Calculated properties

orthorhombic MgZn₂O₃ [Imm2, no. 44] was studied in PET-OMAD-S (machine-learned potential), where its volume equals 11.8 Å³ per atom.